Calculated properties

| crystal | symmetry | case | functional | remark | result |
|---|---|---|---|---|---|
| monoclinic In₂Te | C2/m, monoclinic | (001) plane strained biaxially by -1.5% | DFT-HSE06 | - | computed band gap 0.00 eV |
| HfZrVN3 | P3m1 | - | DFT-PBEsol | not the ground state; doubtful | lowest optical phonon at the zone centre (negative if imaginary) 127.3 cm⁻¹ |
| RuIrNiAl3 | P4mm | - | DFT-r2SCAN | - | computed band gap 0.00 eV |
| monoclinic Hf₂NbVN₂ | Pm, monoclinic | - | SevenNet-l3i5 (machine-learned potential) | - | formation energy -1.02 eV/atom |